DFT results

[r2SCAN] Cu4SnSiSe2Te4 [Cm, monoclinic]: crystallographic density Dx = 5.802 g cm⁻³, mean distance to the closest neighbouring atom = 2.474 Å, length of lattice vector a = 7.125 Å, length of lattice vector b = 12.53 Å, length of lattice vector c = 6.855 Å, conventional unit-cell parameter β = 90.85 deg
[r2SCAN] V2CoNi3 [C2]: crystallographic density Dx = 8.406 g cm⁻³, mean distance to the closest neighbouring atom = 2.470 Å, length of lattice vector a = 4.286 Å, length of lattice vector b = 7.601 Å, length of lattice vector c = 4.285 Å, conventional unit-cell parameter β = 107.6 deg
[HSE06] InGaAl8N10 [P4/m, tetragonal]: crystallographic density Dx = 5.100 g cm⁻³, mean distance to the closest neighbouring atom = 2.000 Å, length of lattice vector a = 6.519 Å, length of lattice vector c = 4.140 Å, mean Ga–neighbor distance (6 nearest neighbors) = 2.093 Å, mean In–neighbor distance (6 nearest neighbors) = 2.152 Å
[r2SCAN+rVV10] W4ZrTiMo2S16 [Amm2]: crystallographic density Dx = 5.849 g cm⁻³, mean distance to the closest neighbouring atom = 2.415 Å, length of lattice vector a = 12.32 Å, length of lattice vector b = 6.452 Å, length of lattice vector c = 11.28 Å, mean Ti–neighbor distance (6 nearest neighbors) = 2.434 Å
[r2SCAN] Sc3PdGaSn [I4/mmm, tetragonal]: crystallographic density Dx = 5.985 g cm⁻³, mean distance to the closest neighbouring atom = 2.937 Å, length of lattice vector a = 4.594 Å, length of lattice vector c = 22.60 Å, mean Ga–neighbor distance (14 nearest neighbors) = 3.212 Å, mean Sn–neighbor distance (14 nearest neighbors) = 3.213 Å
[r2SCAN] Ti6C3SO [C2, monoclinic]: crystallographic density Dx = 4.684 g cm⁻³, mean distance to the closest neighbouring atom = 2.124 Å, length of lattice vector a = 5.388 Å, length of lattice vector b = 9.328 Å, length of lattice vector c = 5.536 Å, conventional unit-cell parameter β = 108.9 deg
[r2SCAN] Nb6TaMo4Ti [Immm]: crystallographic density Dx = 9.518 g cm⁻³, mean distance to the closest neighbouring atom = 2.773 Å, length of lattice vector a = 4.583 Å, length of lattice vector b = 6.468 Å, length of lattice vector c = 13.77 Å, mean Mo–neighbor distance (8 nearest neighbors) = 2.794 Å
[PBEsol] Na4OBr2 [I4/mmm, tetragonal]: crystallographic density Dx = 2.964 g cm⁻³, mean distance to the closest neighbouring atom = 2.445 Å, length of lattice vector a = 4.495 Å, length of lattice vector c = 14.85 Å, average Na nearest-neighbor distance = 2.258 Å; vs experimental value: a = 4.521, c = 14.908 Å (anti-K2NiF4 type)
[r2SCAN] TaTi3Mo2Pt2 [I4mm, tetragonal]: crystallographic density Dx = 11.85 g cm⁻³, mean distance to the closest neighbouring atom = 2.724 Å, length of lattice vector a = 4.529 Å, length of lattice vector c = 12.39 Å, mean Ti–neighbor distance (14 nearest neighbors) = 2.924 Å, mean Ta–neighbor distance (14 nearest neighbors) = 2.930 Å
[PBEsol] Mn3VCr3Ru [Pmmm, orthorhombic] (remark: doubtful): crystallographic density Dx = 8.375 g cm⁻³, mean distance to the closest neighbouring atom = 2.441 Å, length of lattice vector a = 2.866 Å, length of lattice vector b = 4.049 Å, length of lattice vector c = 8.079 Å, mean V–neighbor distance (8 nearest neighbors) = 2.492 Å
[r2SCAN] Hf3Zr3CoAl2 [P-62m, hexagonal]: crystallographic density Dx = 8.645 g cm⁻³, mean distance to the closest neighbouring atom = 2.766 Å, length of lattice vector a = 7.878 Å, length of lattice vector c = 3.295 Å, mean Al–neighbor distance (11 nearest neighbors) = 3.010 Å
[r2SCAN] Sc4SiGe3O14 [P1, triclinic]: crystallographic density Dx = 4.038 g cm⁻³, mean distance to the closest neighbouring atom = 1.778 Å, length of lattice vector a = 4.867 Å, length of lattice vector b = 5.343 Å, length of lattice vector c = 10.33 Å, mean Si–neighbor distance (4 nearest neighbors) = 1.635 Å
[r2SCAN] CuAgHfP2 [Cm, monoclinic]: crystallographic density Dx = 7.953 g cm⁻³, mean distance to the closest neighbouring atom = 2.442 Å, mean Cu–neighbor distance (4 nearest neighbors) = 2.446 Å, mean Ag–neighbor distance (4 nearest neighbors) = 2.547 Å
[r2SCAN+rVV10] Co4Se4BrCl3 [P1, triclinic]: crystallographic density Dx = 5.274 g cm⁻³, mean distance to the closest neighbouring atom = 2.336 Å, length of lattice vector a = 6.582 Å, length of lattice vector b = 6.726 Å, length of lattice vector c = 6.794 Å, mean Br–neighbor distance (3 nearest neighbors) = 2.467 Å
[r2SCAN] Cd2BiSbO6 [R3, rhombohedral]: crystallographic density Dx = 7.918 g cm⁻³, mean distance to the closest neighbouring atom = 2.086 Å, length of lattice vector a = 5.715 Å, length of lattice vector c = 14.49 Å, mean Bi–neighbor distance (6 nearest neighbors) = 2.379 Å, mean Sb–neighbor distance (6 nearest neighbors) = 2.004 Å
[r2SCAN] CaMgTi4O8 [Amm2, orthorhombic]: crystallographic density Dx = 4.452 g cm⁻³, mean distance to the closest neighbouring atom = 2.036 Å, length of lattice vector a = 9.995 Å, length of lattice vector b = 2.968 Å, length of lattice vector c = 9.652 Å, mean Ca–neighbor distance (6 nearest neighbors) = 2.334 Å
[PBEsol] Y2PdAu3Zn10 [Cm]: crystallographic density Dx = 9.272 g cm⁻³, mean distance to the closest neighbouring atom = 2.606 Å, length of lattice vector a = 10.64 Å, length of lattice vector b = 7.502 Å, length of lattice vector c = 7.308 Å, conventional unit-cell parameter β = 110.2 deg
[PBEsol] Gd3ScCu16Ga4 [P-43m, cubic]: crystallographic density Dx = 8.800 g cm⁻³, mean distance to the closest neighbouring atom = 2.568 Å, length of lattice vector a = 6.993 Å, mean Gd–neighbor distance (16 nearest neighbors) = 2.951 Å, mean Sc–neighbor distance (16 nearest neighbors) = 2.877 Å
[r2SCAN] InAl2GaP3Sb [Pm, monoclinic]: crystallographic density Dx = 3.960 g cm⁻³, mean distance to the closest neighbouring atom = 2.427 Å, length of lattice vector a = 7.025 Å, length of lattice vector b = 4.068 Å, length of lattice vector c = 7.053 Å, conventional unit-cell parameter β = 109.5 deg
[PBEsol] Ba2CaCdTi2Se8 [Pm, monoclinic]: crystallographic density Dx = 4.985 g cm⁻³, mean distance to the closest neighbouring atom = 2.541 Å, length of lattice vector a = 6.538 Å, length of lattice vector b = 7.001 Å, length of lattice vector c = 8.797 Å, conventional unit-cell parameter β = 107.2 deg
[PBEsol] Fe4Se3S3 [R32, rhombohedral]: crystallographic density Dx = 6.356 g cm⁻³, mean distance to the closest neighbouring atom = 2.234 Å, length of lattice vector a = 5.791 Å, length of lattice vector c = 15.02 Å, mean Se–neighbor distance (4 nearest neighbors) = 2.392 Å, mean S–neighbor distance (4 nearest neighbors) = 2.200 Å
[r2SCAN] MgCdSn2F12 [I4/mmm, tetragonal]: crystallographic density Dx = 3.552 g cm⁻³, mean distance to the closest neighbouring atom = 1.951 Å, length of lattice vector a = 5.768 Å, length of lattice vector c = 16.93 Å, mean Cd–neighbor distance (6 nearest neighbors) = 2.243 Å
[HSE06+D3] La2Bi2O4IBr3 [I4mm, tetragonal]: crystallographic density Dx = 6.698 g cm⁻³, mean distance to the closest neighbouring atom = 2.650 Å, length of lattice vector a = 5.654 Å, length of lattice vector c = 17.47 Å, mean I–neighbor distance (17 nearest neighbors) = 3.812 Å, mean Br–neighbor distance (17 nearest neighbors) = 3.725 Å
[r2SCAN+rVV10] Na2ReI6 [P-31m] (remark: not the ground state): crystallographic density Dx = 4.904 g cm⁻³, mean distance to the closest neighbouring atom = 2.834 Å, length of lattice vector a = 7.520 Å, length of lattice vector c = 6.870 Å, mean Na–neighbor distance (6 nearest neighbors) = 3.129 Å
[r2SCAN] CsCdBr2Cl [P4/mmm, tetragonal]: crystallographic density Dx = 4.514 g cm⁻³, mean distance to the closest neighbouring atom = 2.928 Å, mean Cl–neighbor distance (2 nearest neighbors) = 2.633 Å, mean Br–neighbor distance (2 nearest neighbors) = 2.774 Å
[r2SCAN] In4Ga4Al4P11N [Fmm2]: crystallographic density Dx = 3.964 g cm⁻³, mean distance to the closest neighbouring atom = 2.318 Å, length of lattice vector a = 7.785 Å, length of lattice vector b = 7.811 Å, length of lattice vector c = 33.09 Å, mean N–neighbor distance (4 nearest neighbors) = 2.041 Å
[r2SCAN] Ti4Mn4VFe3Al4 [P-43m, cubic] (remark: doubtful): crystallographic density Dx = 5.464 g cm⁻³, mean distance to the closest neighbouring atom = 2.613 Å, length of lattice vector a = 6.075 Å, mean Fe–neighbor distance (8 nearest neighbors) = 2.622 Å, mean V–neighbor distance (8 nearest neighbors) = 2.656 Å
[r2SCAN] Hf3Ta4TiSi4 [Amm2, orthorhombic]: crystallographic density Dx = 11.71 g cm⁻³, mean distance to the closest neighbouring atom = 2.616 Å, length of lattice vector a = 5.119 Å, length of lattice vector b = 8.853 Å, length of lattice vector c = 8.882 Å, mean Ti–neighbor distance (15 nearest neighbors) = 3.056 Å
[PBEsol] Mn3Co2Ge3 [P6_3/mcm, hexagonal]: crystallographic density Dx = 8.356 g cm⁻³, mean distance to the closest neighbouring atom = 2.408 Å, length of lattice vector a = 6.868 Å, length of lattice vector c = 4.870 Å, mean Co–neighbor distance (8 nearest neighbors) = 2.424 Å
[r2SCAN+D3(BJ)] tungsten telluride (WTe2) [Pnma, orthorhombic]: crystallographic density Dx = 9.318 g cm⁻³, mean distance to the closest neighbouring atom = 2.742 Å, length of lattice vector a = 6.270 Å, length of lattice vector b = 3.501 Å, length of lattice vector c = 14.26 Å, mean W–neighbor distance (8 nearest neighbors) = 2.783 Å; vs experimental value: WTe2 (orthorhombic, Pmn21): density = 9.43 g/cm³ (298 K)
[r2SCAN] lanthanum tantalate (LaTaO4) [C2/c, monoclinic]: crystallographic density Dx = 7.687 g cm⁻³, mean distance to the closest neighbouring atom = 1.988 Å, length of lattice vector a = 7.249 Å, length of lattice vector b = 11.47 Å, length of lattice vector c = 5.157 Å, conventional unit-cell parameter β = 129.3 deg
[r2SCAN] YbNi2Sn [Pm-3m, cubic]: crystallographic density Dx = 10.08 g cm⁻³, mean distance to the closest neighbouring atom = 2.665 Å, mean Sn–neighbor distance (8 nearest neighbors) = 2.670 Å